HISS+SOC run on LaIrAl2 in R3m, no. 160, (11-20) surface plane, 10.9 Å film finished: calculated band-gap energy = 0.0 eV